Q: What does rev-vdW-DF2 give for Li5PS (P4/mmm) (+1.6% uniaxial strain along [001], other dimensions held)?
A: The E_strained − E_unstrained is 0.796 meV atom⁻¹ and the uniaxial tensile stress (negative in compression) is 1.117 GPa.